Simulation summary

Compound, Symmetry, System, Functional, Surface energy [J/m2]
(001) FeB-type YPt surface, "Pnma, no. 62", slab thickness = 11.0 Å, PBEsol, 1.54